* Pb2PtSn3O12 (P2/c): the study of doping limits (r2SCAN+rVV10, against HSE06's band edges) p-type doping limit above the valence-band top 0.02 eV, n-type doping limit below the conduction-band bottom -1.47 eV